| Crystal | System | Theory | Remark | Piezoelectric strain coefficient d33 [pm/V] | Piezoelectric strain coefficient d31 [pm/V] | Piezoelectric strain coefficient d32 [pm/V] | Piezoelectric strain coefficient d15 [pm/V] | Piezoelectric strain coefficient d24 [pm/V] | Substrate-clamped piezoelectric response d33,f along c [pm/V] |
|---|---|---|---|---|---|---|---|---|---|
| ZrO2 in the polar orthorhombic Pca2_1 structure with N substituted on 1.56% and H on 1.56% of the anion sites | σ = 0, Zr32O62NH simulation cell, monodomain, direction 1 = longest axis, direction 3 = +P defined from the fluorite structure | hybrid DFT (HSE06) | not checked against measurements | -1.1 | -3.9 | -2.6 | -3.6 | 6.9 | -3.00 |
| polar o-HfO2 co-doped with cation-site V (12.5%) and anion-site N (6.25%) | fully relaxed, one Hf28V4O60N4 special quasirandom structure (SQS), single-domain, x_1 along the long axis and x_3 along P, with P referenced to fluorite | r2SCAN+rVV10 | not checked against measurements | -3.4 | -10.5 | 0.0 | -10.8 | 5.8 | -5.38 |
| polar orthorhombic (Pca21) HfO2 with La on 6.25% of the cation sites and compensating vacancies on 1.56% of the O sites, with the dopants filling adjacent cation planes in turn, normal to the polar phase's c axis | stress-free, Hf30La2O63 cell, single domain, axis 1 the long one and 3 along the polarization as counted from fluorite | DFT (r2SCAN) | not checked against measurements | -2.1 | -4.1 | -1.9 | -3.8 | 7.1 | -3.81 |
| polar orthorhombic ZrO2 (space group Pca2_1) with 6.25% of the cations replaced by Ca and 12.5% by Ta | fully relaxed, one Zr26Ta4Ca2O64 special quasirandom structure (SQS), single-domain, x_1 along the long axis and x_3 along P, with P referenced to fluorite | r2SCAN+rVV10 | not checked against measurements | -2.2 | -3.0 | -3.0 | -1.5 | 13.4 | -4.07 |